Computed values

| compound | symmetry | system | method | remark | result |
|---|---|---|---|---|---|
| In2Al2N3P | P3m1 | neutral antisite P on the In sublattice (4-fold site), 32-atom supercell | r²SCAN | - | avg. 1NN radial relaxation around the defect (+ outward, − inward) 0.145 Å; maximum displacement of a host atom from its unrelaxed position 0.490 Å |
| GaInAs2 | Pmc21 | (110) slab, d_slab = 10.7 Å | LDA | - | E_vac − E_VBM 5.10 eV |
| V5MnRu4 | P4/mmm | (101) slab, d_slab = 11.5 Å | r2SCAN+rVV10 | - | workfunction 4.07 eV |
| MgPd2Au5 | Pbam | neutral antisite Au on the Pd sublattice, 32-atom supercell | r²SCAN | - | avg. 1NN radial relaxation around the defect (+ outward, − inward) 0.023 Å; maximum displacement of a host atom from its unrelaxed position 0.042 Å |
| NbPtSi | Pnma | - | HISS | - | calculated Eg 0.00 eV |
| PdSi3P2 | P1 | - | HISS | - | CBM effective mass 0.20 m₀ |
| Fe5Co2Pt2Ni | P4mm | - | MACE-MPA-0 (machine-learned potential) | - | compression modulus 194 GPa |
| germanium carbide | P2/m | neutral Ge vacancy (site 2 of 2), Ge-rich case, periodic cell with 32 atoms | PBEsol+D3(BJ) | doubtful: it includes the strain energy of another functional's geometry | defect formation enthalpy ΔHf 3.57 eV |
| HgBa2CuO4 | P4/mmm | - | r²SCAN | - | DOS near EF (about ±0.4 eV) 0.099 states/eV per atom |
| AuAg | P-3m1 | neutral antisite Au on the Ag sublattice, 36-atom supercell | r²SCAN | - | avg. 1NN radial relaxation around the defect (+ outward, − inward) 0.005 Å; maximum displacement of a host atom from its unrelaxed position 0.010 Å |
| KMgAgSe2 | C2/m | Ca atom occupying a Mg lattice site, on 1 of 6 sublattice sites | DD-r2SCANH | - | calculated largest gap near EF 3.521 eV; calculated E_LUMO − E_HOMO 3.521 eV |
| LuLaO2 | R-3m | neutral H interstitial, 28-atom cell | GGA-PBEsol | - | DOS near EF (about ±0.4 eV) 0.279 states/eV per atom |
| SiGe | P-1 | neutral Ge vacancy (next to 2 Ge and 2 Si), Si-rich case, periodic cell with 32 atoms | MACE-MPA-0 (machine-learned potential) | - | defect formation enthalpy ΔHf 2.36 eV |
| Mg2AgGaSe3S | Cm | - | GGA-PBEsol | - | energy at which optical absorption first reaches 10 per micrometre 2.604 eV; R at 589 nm 23.89 %; 589 nm refractive index 2.897; absorption index k at 589 nm 0.195; 193 nm refractive index 2.323; absorption index k at 193 nm 1.985 |
| Mg6ZnGa | C2/m | neutral C at an interstitial site, 32-atom supercell | r²SCAN | - | DOS near EF (about ±0.4 eV) 0.349 states/eV per atom |
| VMo4 | R-3m | Nb substituting for V, 1 in 7 | SOGGA | doubtful: it includes the strain energy of another functional's geometry | substitution energy 0.17 eV |
| Ca3Pd2Au | P4/mmm | (110) surface, 7.4 Å film | r²SCAN | - | nearest-neighbor distance averaged over all atoms 2.972 Å; height difference between the highest and lowest nuclei in the film 5.111 Å; minimum nearest-neighbour distance 2.853 Å |
| Li2PbGeSe4 | I-42m | (100) slab, d_slab = 3.4 Å | optPBE-vdW | doubtful: it includes the strain energy of another functional's geometry | specific surface energy 0.41 J/m^2 |
| PdAu2Cu4Sn5 | P3m1 | Li atom occupying a Cu lattice site (site 1 of 4), on 1 of 12 sublattice sites | HSE | doubtful | substitution energy -0.32 eV |
| BaPbSn2O6 | Pmm2 | K substituting for Ba, 1 in 4 | r2SCAN+rVV10 | doubtful | net spin magnetization integrated over the cell 0.051 μB; maximum site-projected spin moment 0.041 μB |
| NaSrBi | P-62m | - | TASK | - | hole effective mass (harmonic mean over directions) 0.338 m₀ |
| Li2SrSe2 | P-3m1 | (11-20) surface, 10.7 Å film | LDA | doubtful: it includes the strain energy of another functional's geometry | specific surface energy 0.66 J/m^2 |
| CaCu9Cd2 | P4/mbm | (100) slab, d_slab = 4.1 Å | GGA-PBEsol | - | specific surface energy 1.47 J/m^2 |
| In3AlP2SbAs | Cm | - | mBJ | - | hole effective mass (harmonic mean over directions) 0.226 m₀ |
| Ti3Si2 | P4/mbm | - | GGA-PBEsol | - | mean atomic volume 14.9 Å^3/atom |
| PtGaSi | P4/nmm | neutral Si vacancy, 24-atom cell, μi = μi(pure element) | GGA-PBEsol | - | defect formation enthalpy ΔHf 1.40 eV |
| Cr5Al | P4/mmm | (110) slab, d_slab = 8.1 Å | GGA-PBEsol | doubtful | workfunction 4.90 eV |
| CO2 | C2 | - | r²SCAN | doubtful | hole effective mass (harmonic mean over directions) 3.344 m₀ |
| Nb3Te4 | P63/m | Au atom occupying a Nb lattice site, on 1 of 12 sublattice sites | r²SCAN | - | a 10.89 Å; lattice constant c 3.747 Å; average distance from the dopant site to its 8 nearest neighbors 3.017 Å; volume change per atom 2.141 % |
| Sr2CoTaO6 | Fm-3m | Mn atom occupying a Co lattice site, on 1 of 4 sublattice sites | GGA-PBEsol | - | net spin magnetization integrated over the cell 4 μB; maximum site-projected spin moment 2.606 μB |
| LaMnIn5 | P4/mmm | - | LDA | - | magnetic moment 0.36 Bohr magnetons per atom |
| AuAg4In | C2/m | - | PET-OMat-S (machine-learned potential) | without LO-TO splitting | top zone-centre optical mode 144 cm⁻¹ |